Calculated properties

According to r²SCAN, S substituting for Mo at the coincidence interface of tetragonal MoSi2(110) with Ta-terminated WC-type TaN(0001) (one solute atom per 0.71 nm², matched at 4:9 surface cells, rotated by 0.1°, TaN strained by 2.8% and 2.5%) (remark: not checked against measurements; an idealized interface, with no sites tried inside the TaN; the host has moments that may be an artifact; the conductor would break within itself first) has a free-surface segregation energy from a substitutional site in bulk MoSi2 (negative if bound) (solute on the TaN fracture surface) of -8.28 eV.
According to r²SCAN, Cl substituting for Si at the coincidence interface of tetragonal MoSi2(110) with Si-terminated 3C-SiC(111) (interfacial solute density of one atom per 0.71 nm², 4:9 surface cells in coincidence at 0.1°, SiC side strained by -2% and -2.3%) (remark: not checked against measurements; an idealized interface, with no sites tried inside the SiC) has a free-surface segregation energy from a substitutional site in bulk MoSi2 (negative if bound) (solute on the MoSi2 fracture surface) of -4.95 eV.
According to r²SCAN, S substituting for Mo at the coincidence interface of tetragonal MoSi2(110) with bcc Ta(110) (1 solute per 1.06 nm², 3:7 surface unit cell match, twist angle 24.7°, Ta strain 1.4% and -3.1%) (remark: not checked against measurements; an idealized interface, with no sites tried inside the Ta; the conductor would break within itself first) has a free-surface segregation energy from a substitutional site in bulk MoSi2 (negative if bound) (solute on the MoSi2 fracture surface) of -6.57 eV.